DFT results

According to r2SCAN+rVV10, Sn_2 cluster on TiN(111) with F at 100% of the next-layer N sites (most stable cluster geometry obtained, surface reaction not included) (remark: this method missed its lab check; an idealized termination) has a binding energy per atom against free atoms (positive if bound) of 1.44 eV.
At the HSE06+D3(BJ)//r2SCAN+rVV10 level, a 6-atom Ta cluster on monolayer MoTe2 (lowest form found, unreacted with the surface) (remark: the same calculation in r2SCAN+rVV10 missed its lab check; the program warned about an electronic state) shows a binding energy per atom against free atoms (positive if bound) of 5.42 eV and an energy to split into adsorbed clusters of 4 and 2 atoms of 5.09 eV.